Simulation summary

Within vdW-DF2, Fe$_3$CoN$_4$ (space group Amm2) (remark: doubtful: it includes the strain energy of another functional's geometry) is found to have a total energy with respect to the Pc-ordered phase of -0.162 meV/atom.